{"compound": "La2 Sb1(1 0 0) surface", "space_group": "I4/mmm", "system": "7.0 Å film", "method": "revPBE", "work function Φ [eV]": 1.94}
{"compound": "O8 Ti3 Zr1(0 1 0) surface", "space_group": "Cmmm", "system": "10.0 Å film", "method": "r2SCAN+rVV10", "calculated smallest direct gap [eV]": 1.936}